DFT results

| Crystal | Space group | Functional | Result |
|---|---|---|---|
| Mg31ZnO32 | Pm-3m | r²SCAN | rms displacement along one axis at 0 K (Mg) 0.047 Å; rms displacement along one axis at 0 K (Zn) 0.039 Å; rms displacement along one axis at 0 K (O) 0.051 Å |
| Na2Ca3Si3O10 | C2/c | r²SCAN | rms displacement along one axis at 0 K (Na) 0.065 Å; rms displacement along one axis at 0 K (Ca) 0.048 Å; rms displacement along one axis at 0 K (Si) 0.042 Å; rms displacement along one axis at 0 K (O) 0.058 Å |
| VSbO4 | I41md | r²SCAN | rms displacement along one axis at 0 K (V) 0.036 Å; rms displacement along one axis at 0 K (Sb) 0.028 Å; rms displacement along one axis at 0 K (O) 0.052 Å |
| Co2FeS4 | Fd-3m | r²SCAN | rms displacement along one axis at 0 K (Co) 0.037 Å; rms displacement along one axis at 0 K (Fe) 0.043 Å; rms displacement along one axis at 0 K (S) 0.046 Å |
| Sr3BiAlO6 | P21/c | r²SCAN | rms displacement along one axis at 0 K (Sr) 0.038 Å; rms displacement along one axis at 0 K (Bi) 0.032 Å; rms displacement along one axis at 0 K (Al) 0.042 Å; rms displacement along one axis at 0 K (O) 0.059 Å |
| Sr3LaMnCrO8 | Amm2 | r2SCAN+U | rms displacement along one axis at 0 K (Sr) 0.037 Å; rms displacement along one axis at 0 K (La) 0.033 Å; rms displacement along one axis at 0 K (Mn) 0.034 Å; rms displacement along one axis at 0 K (Cr) 0.035 Å; rms displacement along one axis at 0 K (O) 0.058 Å |
| SrGd2O4 | Fd-3m | r²SCAN | rms displacement along one axis at 0 K (Sr) 0.040 Å; rms displacement along one axis at 0 K (Gd) 0.032 Å; rms displacement along one axis at 0 K (O) 0.057 Å |
| Co3Al2Si3O12 | Ia-3d | r2SCAN+U | rms displacement along one axis at 0 K (Co) 0.048 Å; rms displacement along one axis at 0 K (Al) 0.042 Å; rms displacement along one axis at 0 K (Si) 0.039 Å; rms displacement along one axis at 0 K (O) 0.052 Å |
| Ce2SiO4Te | Pbcm | r2SCAN+U | rms displacement along one axis at 0 K (Ce) 0.035 Å; rms displacement along one axis at 0 K (Si) 0.041 Å; rms displacement along one axis at 0 K (O) 0.056 Å; rms displacement along one axis at 0 K (Te) 0.038 Å |
| Ca3CoIrO6 | C2/c | r2SCAN+U | rms displacement along one axis at 0 K (Ca) 0.047 Å; rms displacement along one axis at 0 K (Co) 0.046 Å; rms displacement along one axis at 0 K (Ir) 0.026 Å; rms displacement along one axis at 0 K (O) 0.059 Å |
| AgIn3Sb2Te2 | P-4m2 | r2SCAN+rVV10 | rms displacement along one axis at 0 K (Ag) 0.055 Å; rms displacement along one axis at 0 K (In) 0.044 Å; rms displacement along one axis at 0 K (Sb) 0.041 Å; rms displacement along one axis at 0 K (Te) 0.043 Å |
| h-BN | P63/mmc | r2SCAN+rVV10 | rms displacement along one axis at 0 K (B) 0.052 Å; rms displacement along one axis at 0 K (N) 0.052 Å |
| Ba2CaSeO6 | Fm-3m | r²SCAN | rms displacement along one axis at 0 K (Ba) 0.035 Å; rms displacement along one axis at 0 K (Ca) 0.043 Å; rms displacement along one axis at 0 K (Se) 0.031 Å; rms displacement along one axis at 0 K (O) 0.058 Å |
| AgInTeSe | I212121 | r2SCAN+rVV10 | rms displacement along one axis at 0 K (Ag) 0.057 Å; rms displacement along one axis at 0 K (In) 0.045 Å; rms displacement along one axis at 0 K (Te) 0.044 Å; rms displacement along one axis at 0 K (Se) 0.048 Å |
| SrCaO2 | I41/amd | r²SCAN | rms displacement along one axis at 0 K (Sr) 0.038 Å; rms displacement along one axis at 0 K (Ca) 0.047 Å; rms displacement along one axis at 0 K (O) 0.061 Å |
| Gd3Al5O12 | Ia-3d | r²SCAN | rms displacement along one axis at 0 K (Gd) 0.030 Å; rms displacement along one axis at 0 K (Al) 0.042 Å; rms displacement along one axis at 0 K (O) 0.051 Å |